Calculated properties

compound  symmetry  theory  remark  result
Y2FeNpO8  Cmmm  HSE06 hybrid DFT  -  computed electronic band gap 2.67 eV
Mo2Fe3Ge  R-3m  r2SCAN meta-GGA  -  color coordinate L* 80; CIELAB a* 0.00; b* 1; chroma (C*ab) 1
InGeTe3  P2_1/m  r²SCAN+rVV10  elastically unstable  11 component of the elastic stiffness tensor in Voigt notation 56.2 GPa; 12 component of the elastic stiffness tensor in Voigt notation 25.7 GPa; 13 component of the elastic stiffness tensor in Voigt notation 19.9 GPa; 22 component of the elastic stiffness tensor in Voigt notation 62.5 GPa; 23 component of the elastic stiffness tensor in Voigt notation 21.3 GPa; 33 component of the elastic stiffness tensor in Voigt notation 58.5 GPa
WRu2P  P4/mmm  r2SCAN meta-GGA  -  nearest-neighbour bond length d(Ru–P) 2.45 Å; nearest-neighbour bond length d(W–Ru) 2.79 Å
Zn6O(BO3)3(OH)  R3c  r2SCAN meta-GGA  -  nearest-neighbour bond length d(H–O) 1.06 Å; nearest-neighbour bond length d(B–O) 1.37 Å; nearest-neighbour bond length d(Zn–O) 1.93 Å
Ti6AlSb  Amm2  r2SCAN meta-GGA  -  resistivity–mean free path product along the worst axis 65.1 ×10⁻¹⁶ Ω m²
Mn2VF6  P42/mnm  r²SCAN+U  -  Néel temperature TN 40 K; mean-field ordering temperature 53 K; θCW -40 K; spin-wave bandwidth 7.4 meV; maximum magnon propagation speed 2.0 km s⁻¹; minimum magnon velocity v_min 1.6 km s⁻¹
YCl3  C2/m  r²SCAN+rVV10  -  44 component of the elastic stiffness tensor in Voigt notation 5.0 GPa; 55 component of the elastic stiffness tensor in Voigt notation 5.1 GPa; 66 component of the elastic stiffness tensor in Voigt notation 5.8 GPa; 15 component of the elastic stiffness tensor in Voigt notation -0.2 GPa; 25 component of the elastic stiffness tensor in Voigt notation -0.7 GPa; 35 component of the elastic stiffness tensor in Voigt notation -0.6 GPa
W2Cr  Cmcm  r2SCAN meta-GGA  -  450 nm reflectance 58 %; 550 nm reflectance 57 %; 633 nm reflectance 58 %; 650 nm reflectance 58 %
Zr3FeIr2ZnAl2  Amm2  r2SCAN meta-GGA  -  DOS at EF 0.65 per eV per atom
Cu3AuAl2  C2/m  r2SCAN meta-GGA  -  NN Cu–Cu separation 2.45 Å; nearest-neighbour bond length d(Cu–Al) 2.51 Å; nearest-neighbour bond length d(Au–Al) 2.64 Å
ordered BaAs0.5P0.5  Cm  r²SCAN+rVV10 shifted to the HSE06 gap  -  refractive index extrapolated to infinite wavelength 3.19; electronic dielectric constant 10.1; index of refraction n for 589 nm light 3.12; long-wavelength birefringence 0.418; optical anisotropy Δn (589 nm) 0.516; photon energy hν at the 1 per micron onset of direct absorption 0.71 eV
Sc6As3P2S  C2/m  r2SCAN meta-GGA  -  volume per atom 19.5 Å3/atom
CH3NdO7S  P4_3  r²SCAN+rVV10  -  average atomic basin volume of neodymium from Bader analysis 15.9 Å³; average atomic basin volume of hydrogen from Bader analysis 2.9 Å³; average atomic basin volume of carbon from Bader analysis 6.3 Å³; average atomic basin volume of sulfur from Bader analysis 3.3 Å³; average atomic basin volume of oxygen from Bader analysis 14.7 Å³
Sc3Rh2Ge4  C2/m  r2SCAN meta-GGA  -  color coordinate L* 76; CIELAB a* 0.00; b* 1; chroma (C*ab) 1
YPd15Sn4  P4/mmm  r2SCAN meta-GGA  -  average interband dielectric loss factor ε″ over the 800–2500 nm band 46